Task: estimate the GGA-PBE result for O3-type NaCrS2 (R-3m) (-3% biaxial strain in the (0001) plane).
Answer: lowest optical phonon frequency at Γ (imaginary shown as negative) 159.4 cm-1

Q: What does GGA-PBE give for Sr2ZrTiO6 (I4/m) (-3% biaxial strain in the (110) plane) (remark: doubtful)?
A: The harmonic average of the effective mass of holes over crystal directions is 2.125 m_0.

Task: estimate the GGA-PBEsol result for VMoGe4 (P21/m) (-3% uniaxial strain along [100]).
Answer: d_max from V to its first coordination shell 2.880 Å and average transverse strain 0.850 %

Q: What does GGA-PBE give for Fe4PtNi3 (Cmmm) (+2% uniaxial strain along [010])?
A: The total magnetic moment per atom is 1.63 μB/atom.

Task: estimate the SevenNet-l3i5 (machine-learned potential) result for AuFeMn2O6 (R3) (remark: without LO-TO splitting).
Answer: maximum zone-center phonon frequency (no LO-TO splitting) 491 cm-1

Task: estimate the PBEsol+U result for a 2D sheet of Sn3CdO4 (remark: doubtful).
Answer: electron affinity χ 3.70 eV

Task: estimate the GGA-PBE result for Al3AsSb2 (P3m1, #156) (-1.5% (11-20) biaxial strain).
Answer: calculated energy band gap 0.31 eV

Task: estimate the GFN1-xTB (tight binding) result for GaAlAs2 (P3m1) (-2% biaxial strain in the (0001) plane).
Answer: strain energy 8.056 meV/atom and direction-averaged in-plane stress σ_ip (positive for tension) -2.934 GPa

Q: What does DFT-LDA give for D03 Fe3Ga (Fm-3m)?
A: The total magnetic moment per atom is 1.59 μB/atom.

Task: estimate the r²SCAN result for NbHf3O8 (Pm-3m, #221) (+1.5% (001) biaxial strain).
Answer: mass per unit volume 9.693 g cm⁻³, mean NN distance 2.189 Å, shortest Hf nearest-neighbour distance 2.191 Å, d_max from Hf to its first coordination shell 2.193 Å and strain perpendicular to the (001) plane -0.643 %

Q: What does GGA-PBE give for ordered Cd0.5Mg0.5S (P3m1, #156)?
A: The calculated E_g^dir is 1.920 eV.

Q: What does GGA-PBEsol give for a 2D sheet of PtSnS4?
A: The ionization potential (IP) is 6.07 eV.

Task: estimate the MACE-MPA-0 (machine-learned potential) result for ordered Hf0.25Zr0.75O2 (Pmm2, #25) (-1.6% axial strain in the [010] direction).
Answer: volume per atom 11.6 Å^3/atom

Q: What does DFT-LDA give for Au3Pt4 (R3m, #160)?
A: The volume per atom is 15.6 Å^3/atom.

Q: What does GGA-PBE give for Ni2CoSi6 (P-3m1, #164)?
A: The unit-cell parameter a is 3.820 Å, the unit-cell edge length c is 9.333 Å, the mass per unit volume is 4.854 g cm⁻³, the mean NN distance is 2.314 Å, the shortest Co nearest-neighbour distance is 2.286 Å and the d_max from Co to its first coordination shell is 2.323 Å.

Task: estimate the Stillinger-Weber (force field) result for wurtzite ZnSe (-3% (0001) biaxial strain).
Answer: strain energy 15.36 meV/atom and direction-averaged in-plane stress σ_ip (positive for tension) -3.974 GPa